{"compound": "Na3Sr3La3O2F16", "space_group": "P1", "system": "far pair", "method": "HSE06", "remark": "doubtful: the reference from which the result counts may be unsound", "pairwise interaction energy ΔE_int (positive = repulsive) [eV]": -0.034}
{"compound": "Sc13Ag13S2O24", "space_group": "P-1", "system": "close pair", "method": "r2SCAN+SOC", "remark": "doubtful: it includes the strain energy of another functional's geometry", "pairwise interaction energy ΔE_int (positive = repulsive) [eV]": -0.203}
{"compound": "Mg6W3O14N", "space_group": "Cm", "system": "middle pair", "method": "PBE0", "remark": "doubtful: it includes the strain energy of another functional's geometry", "pairwise interaction energy ΔE_int (positive = repulsive) [eV]": -1.130}
{"compound": "La8SiSb5Bi2", "space_group": "Ibam", "system": "close pair", "method": "vdW-DF-cx", "remark": "doubtful: it includes the strain energy of another functional's geometry", "pairwise interaction energy ΔE_int (positive = repulsive) [eV]": -0.015}